Computed values

crystal	system	method	remark	attacked-Sr Bader charge [e]	leaving O Bader charge [e]	QTAIM charge of the molecule's N atom [e]	net atomic charge of the transferred H from Bader analysis [e]
amorphous SrTiO3	reaction Sr-O + NH3 → Sr-NH2 + H-O of one molecule with one Sr-O bond, at one 2.54 Å bond picked for a low transition state, with the attacked Sr bonded to 6 O, and the leaving O to 1 Ti and 3 Sr at angles of 98°, 109° and 133° to the bond, at the transition state	r²SCAN+rVV10	a learned potential made the glass; other bonds change too; the attacked bond doesn't fully break	1.62	-1.37	-1.42	0.55